First-principles data

[r2SCAN+U] MgNiO2 (space group R-3m): largest atomic moment = 1.69 μB, magnetisation = 0.00 T, lead of parallel spins over the best other order = -2.8 meV per magnetic atom
[r2SCAN+U] CsLiNi12Ta2O18 (space group C2/m, no. 12): largest atomic moment = 1.66 μB, magnetisation = 0.00 T, lead of parallel spins over the best other order = -68 meV per magnetic atom
[r2SCAN meta-GGA] TaPt (space group Pmma, no. 51) (remark: the magnetic order is undecided): largest atomic moment = 0.25 μB, magnetisation = 0.00 T, size of the spin polarisation at Fermi level = 0.00 %, lead of parallel spins over the best other order = -3 meV per magnetic atom
[r2SCAN+U] Mg5MnO6 (space group C2/m, no. 12): largest atomic moment = 4.22 μB, magnetisation = 0.00 T, lead of parallel spins over the best other order = -1 meV per magnetic atom